formula & space group & case & method & minimum hydrogen–gallium separation r_min [Å] & bond-stretching force constant k between H and its nearest Ga neighbor [eV/Å²] & interatomic distance r between H and its 2nd–4th closest Ga atoms [Å] & bond-stretching force constant between hydrogen and each of its 2nd to 4th closest gallium atoms [eV/Å²] & H-P bond length (3 nearest P atoms) [Å] & k_stretch(H–P) for the 3 nearest P atoms [eV/Å²] \\
\hline
zinc-blende GaP & F-43m & interstitial H, charge -1 & PBEsol & 1.79 & 2.6 & 2.35 & -0.7 & 2.78 & 1.3 \\